Calculated properties

## niobium oxide Nb2O5 [No. 12]
DFT-r2SCAN results
remark: doubtful: a label or description may not fit the structure that was computed
lowest optical phonon at the zone centre (negative if imaginary): 85.20 cm⁻¹

## PbTl2Se2O8 [No. 166]
WC results
theoretical smallest direct gap: 2.996 eV

## platinum indium fluoride PtInF6 [No. 12]
optB88-vdW results
formation energy: -1.87 eV per atom

## manganese aluminum silicide Mn4Al3Si [No. 123], +1.5% biaxial strain in the (001) plane
DFT-PBEsol results
strain normal to the (001) plane: -2.372 %